{"formula": "beta-Si3N4", "xc": "r2SCAN+rVV10//rev-vdW-DF2", "remark": "not checked against measurements; has imaginary modes", "enthalpy of formation at 298 K from solid Si and N2 gas at 1 bar (harmonic approximation) [eV/atom]": -1.313}
{"formula": "gas-phase oxidative addition Ru(C2H5)Cp(CO) + H2 → RuH2(C2H5)Cp(CO)", "xc": "ωB97M-V//ωB97X-D3(BJ)", "Eckart κ(T) for the highest transition state at T = 100 °C": 1, "Eckart κ(T) for the highest transition state at T = 200 °C": 1, "Eckart κ(T) for the highest transition state at T = 300 °C": 1, "Eckart κ(T) for the highest transition state at T = 400 °C": 1}